Simulation summary

Ni6InO8 (Fm-3m)
functional: DFT-LDA
magnetic moment: 0.00 μB/atom

Ta2MoCo8Ni (P3m1)
functional: DFT (PBEsol)
magnetic moment: 0.33 μB/atom

CrPd2Zn6 (C2/m)
functional: DFT (PBEsol)
magnetic moment: 0.42 μB/atom

VRuCoNi (Pmmm)
functional: LDA (VWN)
magnetic moment: 0.10 μB/atom